Calculated properties

Crystal	Space group	Functional	Remark	Electron effective mass [m_e]
Ag2HfCl6	P-31m	r2SCAN+rVV10	doubtful	0.98
chalcopyrite cadmium silicon arsenide	-	LDA	-	0.04
TiWO$_5$	Cm, No. 8	MS0	-	0.86
Ca$_4$SnGeTe$_6$	C2/m, No. 12	LDA	doubtful	0.11
Rb$_4$AlIn$_2$GaAs$_4$O$_2$	P1, No. 1	r2SCAN	-	0.19
tin selenide	P2$_1$/m, No. 11	HISS	-	0.18
Cd$_2$Zn$_3$HgS$_5$Te	P1, No. 1	r2SCAN	-	0.15
indium phosphate	I$\bar{4}$, No. 82	HSE06	-	0.59